1. HgCd5Te6 (No. 157): vdW-DF-cx hole eff. mass (directional harmonic avg.) 0.130 m_0
2. In3GaP2As2 (P-4m2), neutral Ga-on-As antisite (site 3 of 3), 32-atom cell: DD-RSH-CAM (remark: doubtful: a hybrid seldom loses a moment, so this one has probably kept a false state from its start) calculated energy of the lowest unoccupied state relative to the highest occupied state 0.000 eV, total magnetic moment per cell 0.000 μB, maximum atom-resolved spin moment 0.000 μB
3. HfTiV2N4 (R3m), (11-20) surface, 4.5 Å film: DFT-r2SCAN mean nearest-neighbor separation 1.980 Å, slab thickness d between the centres of the outermost atoms 3.195 Å, shortest interatomic distance 1.871 Å
4. NiCo2Rh(100) surface (No. 139), 7.1 Å thin film: DFT-PBEsol surface formation energy 2.72 J/m^2
5. Cr3Mo4 (No. 65), tungsten-for-molybdenum substitution (14-fold site), 1 of 16 replaced: DFT-PBEsol substitutional energy 0.02 eV
6. Ni4PdCoPt2Si4 (No. 107): vdW-DF2 heat of formation -0.36 eV per atom
7. double perovskite YSr2SbO6(010) surface, 8.8 Å thin film: DFT-HSE06 mean nearest-neighbor separation 2.071 Å, slab thickness d between the centres of the outermost atoms 7.828 Å, shortest interatomic distance 1.893 Å
8. Pu4O4I3Cl (No. 107): DFT-PBEsol (remark: doubtful) mean density of states in a window of roughly ±0.4 eV centred on EF 1.777 states/eV per atom, near-EF spin polarization 100 %
9. GaIn4BAs6 (No. 1), neutral gallium antisite on the indium site (site 1 of 4), 36-atom supercell, referenced to the pure elements: DFT-r2SCAN ΔEf -0.31 eV
10. InPdTi (No. 189): SevenNet-l3i5 (machine-learned potential) bulk modulus B0 122 GPa
11. SnFeAg2Se2S2 (No. 7): DFT-r2SCAN (remark: not the ground state; doubtful: it includes the strain energy of another functional's geometry) ΔE_mix vs. Pmn21 Ag2FeSnSe4 and Pmn21 Ag2FeSnS4 0.980 meV/atom
12. ULi2Br6 (No. 163), 2D sheet, 1-layer: rVV10 (remark: not the ground state) conduction band minimum below the vacuum level 5.16 eV
13. HfZr3S4Se4 (P1), neutral Se vacancy (site 4 of 4), 24-atom cell, from the pure elements: r2SCAN+D3(BJ) ΔEf 3.79 eV
14. Ag2AuSr(11-20) surface (No. 160), 4.7 Å thin film: DFT-HSE06 calculated bandgap 0.00 eV
15. Zn3NiRh2 (No. 164), aluminum-for-zinc substitution (next to 1 Ni, 7 Rh and 6 Zn), 1 of 18 replaced: r2SCAN+rVV10 mean density of states in a window of roughly ±0.4 eV centred on EF 0.380 states/eV per atom
16. HgZn5Se3Te3 (P3m1), P substituting for Se (site 2 of 3), 1 in 12: DFT-HSE06 calculated maximum gap around the Fermi energy 1.327 eV, calculated energy of the lowest unoccupied state relative to the highest occupied state 0.000 eV
17. Ba2BiNbO6 (C2/m), (010) surface, 12.0 Å film: r2SCAN+rVV10 surface formation energy 0.74 J/m^2
18. Co4Fe4PdPt3Ni4 (C2/m): DFT-PBEsol heat of formation -0.04 eV per atom
19. Cs2TeCl4I2 (No. 139), neutral tellurium vacancy, 36-atom simulation cell: DFT-r2SCAN total magnetic moment per cell 4 μB, maximum atom-resolved spin moment 0.782 μB
20. cobalt monogermanide(100) surface (No. 62), 10.7 Å thin film: DFT-PBEsol work function φ 4.75 eV
21. GaAl3As3Sb (Amm2), In substituting for Ga, 12.5% In: DFT-HSE06 a-axis lattice constant 4.115 Å, lattice parameter b 8.235 Å, cell length c 11.64 Å, average nearest-neighbor distance at the 4-coordinate dopant site 2.654 Å, relative change in volume per atom 0.601 %
22. CdBa2(110) surface (No. 139), 14.8 Å thin film: DFT-r2SCAN mean nearest-neighbor separation 3.550 Å, slab thickness d between the centres of the outermost atoms 12.10 Å, shortest interatomic distance 3.507 Å
23. Hf3VIr12 (P4/mmm), Pd substituting for Ir (site 2 of 5), 1 in 24: DFT-PBEsol mean density of states in a window of roughly ±0.4 eV centred on EF 0.625 states/eV per atom
24. Pd5YMgAsP (No. 99): DFT-HSE06 calculated bandgap 0.00 eV